DFT-r2SCAN gives HfRuP in P-62m (no spin) a volumetric mass density of 11.55 g/cm³, a cohesive energy of the solid of 6.49 eV atom⁻¹ and an electronic density of states at the Fermi level N(E$_F$) of 0.699 per eV per atom.

the study of doping limits (r²SCAN+rVV10, against HSE06's band edges) gives Zn2GaO2N in Cmc21 a p-type dopability limit above the valence band edge of 1.91 eV and an n-type pinning energy below the CBM of -0.645 eV.